Calculated properties

Sn5SiGe6 [P3m1], germanium-site arsenic (As_Ge) (site 5 of 6), 16.7% As
functional: GGA-PBEsol
unit-cell edge length a: 4.296 angstrom
length of lattice vector c: 20.65 angstrom
mean dopant–neighbour distance over the 4 closest atoms: 2.504 angstrom
lattice volume change on a per-atom basis: 0.896 %

Sn3Si5 [P3m1]
functional: r2SCAN meta-GGA
unit-cell edge length a: 4.133 angstrom
length of lattice vector c: 13.68 angstrom

SnSi2 [P3m1], Al substituting for Si (site 1 of 8), 12.5% Al
functional: GGA-PBEsol
unit-cell edge length a: 4.075 angstrom
length of lattice vector c: 20.70 angstrom
mean dopant–neighbour distance over the 4 closest atoms: 2.625 angstrom
lattice volume change on a per-atom basis: 1.196 %

Ge2SSe, 2D slab
functional: GGA-PBEsol
unit-cell edge length a: 3.850 angstrom
b: 4.032 angstrom
vertical distance between the top and bottom atoms: 2.492 angstrom

GaB2As3 [P3m1]
functional: r2SCAN meta-GGA
unit-cell edge length a: 3.563 angstrom
length of lattice vector c: 18.01 angstrom

α-caesium chloride
functional: GGA-PBEsol
unit-cell edge length a: 4.064 angstrom
observed: a = 4.123 Å

TiSn2SSe5 [Cm], tin-site bismuth (Bi_Sn) (next to 1 S and 5 Se), 1 in 6
functional: PBE+D3(BJ)
unit-cell edge length a: 13.44 angstrom
b: 3.695 angstrom
length of lattice vector c: 8.858 angstrom
mean dopant–neighbour distance over the 6 closest atoms: 2.828 angstrom
lattice volume change on a per-atom basis: 1.374 %

Pt2SSe3, sheet
functional: r2SCAN meta-GGA
unit-cell edge length a: 3.659 angstrom
b: 6.339 angstrom
⟨dNN⟩: 2.455 angstrom
vertical distance between the top and bottom atoms: 2.710 angstrom
average nearest-neighbor distance around Pt (CN = 6): 2.482 angstrom

tetragonal perovskite lead(II) titanate, oxygen-site nitrogen (N_O) (1-fold site), under +0.5% of biaxial strain in the (001) plane, 8.33% N
functional: GGA-PBE
unit-cell edge length a: 3.861 angstrom
length of lattice vector c: 4.670 angstrom
average nearest-neighbor distance at the doped site: 1.827 angstrom
lattice volume change on a per-atom basis: -1.114 %

Ag3Cd [P63/mmc]
functional: GGA-PBEsol
unit-cell edge length a: 5.784 angstrom
length of lattice vector c: 4.778 angstrom
density ρ: 10.46 g cm⁻³
⟨dNN⟩: 2.875 angstrom
shortest nearest-neighbor distance: 2.869 angstrom

portlandite (CaH2O2), oxygen-site phosphorus (P_O), 1 in 12
functional: r2SCAN+D3(BJ)
unit-cell edge length a: 3.627 angstrom
length of lattice vector c: 5.203 angstrom
average nearest-neighbor distance at the doped site: 1.401 angstrom
lattice volume change on a per-atom basis: 12.98 %

CoNiSbI [P3m1]
functional: GGA-PBEsol
unit-cell edge length a: 3.916 angstrom
length of lattice vector c: 5.308 angstrom
density ρ: 8.629 g cm⁻³
⟨dNN⟩: 2.562 angstrom
shortest nearest-neighbor distance: 2.530 angstrom

PbGeSi8 [Cm]
functional: GGA-PBE
unit-cell edge length a: 6.884 angstrom
b: 3.972 angstrom
length of lattice vector c: 16.56 angstrom
density ρ: 3.736 g cm⁻³
⟨dNN⟩: 2.398 angstrom
average nearest-neighbor distance around Pb (CN = 4): 2.606 angstrom

nickel disilicide (NiSi2) [Fm-3m], silicon-site germanium (Ge_Si), 1 in 16
functional: GGA-PBE
unit-cell edge length a: 5.464 angstrom
mean dopant–neighbour distance over the 4 closest atoms: 2.410 angstrom
lattice volume change on a per-atom basis: 1.123 %

indium(II) sulfide (InS) [P63/mmc], indium-site zinc (Zn_In), 1 in 16
functional: PBE+D3(BJ)
unit-cell edge length a: 3.871 angstrom
length of lattice vector c: 15.89 angstrom
mean dopant–neighbour distance over the 4 closest atoms: 2.430 angstrom
lattice volume change on a per-atom basis: -1.696 %

In5AsSb4 [I-4m2], indium-site titanium (Ti_In) (site 3 of 3), 10% Ti
functional: GGA-PBE
unit-cell edge length a: 4.607 angstrom
length of lattice vector c: 32.70 angstrom
mean dopant–neighbour distance over the 4 closest atoms: 2.719 angstrom
lattice volume change on a per-atom basis: -1.167 %